Compound  Space group  System  Functional  Remark  Theoretical E_gap [eV]
Be2HgZnTe2Se2  Cm  -  HSE06  -  1.13
ScZrTi2P2  I4mm  (100) surface, 5.5 Å film  N12  -  0.00
Co4 Ga1 Sc5  P4/mmm  -  PBEsol  -  0.00
Ti4CuSi4  C2/m  (010) surface, 5.4 Å film  HSE06  -  0.00
Ba2Bi3SbO8  Cm  -  PBEsol+D3  -  2.55
ilmenite-type ZnGeO₃  -  (101̄1) facet, 4.1 Å film  HSEsol  -  3.87
La3AuS6  P-1  (110) surface, 3.6 Å film  HISS+SOC  -  2.27
H2 I1 Na3  Immm  (100) facet, 8.6 Å film  TASK  doubtful: the result may have an error that comes from the set-up or the analysis  5.01
Al1 Pt1 Y4 Zn2  R3̄m  (112̄0) facet, 7.5 Å film  HSE06  -  0.00
Be2 Ge4 Mg1 N8 Zn1  Pm  -  PBE0  -  3.81
Mg3 Pt2 Rh1  P3̄m1  (101̄0) facet, 7.6 Å film  optB88-vdW  -  0.00
Au1 Ni1 Pd2  P4/mmm  (110) facet, 3.9 Å film  r²SCAN+rVV10  -  0.00
Al3 Sc3 Si2 Zn1  P6̄2m  -  HISS  -  0.00
Cu1 Mg3 Si2 Y3  P6̄2m  -  HSE06  -  0.00
CaPdBi  -  (110) film, about 7 Å thick, with La for the outermost Ca  HSE06  -  0.00
Al12 Hf4 Sc1 Zr3  P1  -  PBEsol  -  0.00
Au1 Cl1 Te2  Cm  (010) facet, 6.0 Å film  HSE06  -  0.00
Sc4Rh2CoPd  R-3m  -  PBEsol  -  0.00
Sc2Au3Ag  -  (110) film, about 12 Å thick, with Zn for the outermost Ag  PBEsol  -  0.00
ScPtGa  Pnma  (010) surface, 8.7 Å film  PBEsol  -  0.00
O4 Sn1 Zn2  Cmmm  -  evGW0@r²SCAN  -  2.61
S2 Se6 Sn3 Ta1  P2/m  2D sheet, 2 layers  HSE12s  -  0.00
WIr2Al8  Immm  (001) surface, 11.0 Å film  HSEsol+SOC  -  0.00
Mo1 Nb2 Ti1  Fm3̄m  (110) facet, 6.8 Å film  HSE06  -  0.00